[revPBE] Cu3InO2 (R-3m, no. 166), V_{O} (q = 0), periodic cell with 24 atoms (remark: doubtful: the average over energy may be far from the value at the Fermi level itself, and can even change the other way): average DOS within approximately ±0.4 eV of the Fermi level = 0.101 states/eV per atom